Computed values

Calculations on SrLaCuSe3 (space group Pnma) with r2SCAN+rVV10 yield an atomic volume of 25 Å³ per atom.

Calculations on Y2CF2 (space group P-3m1) with r2SCAN meta-GGA yield an ε_∞ (r2SCAN) of 6.11.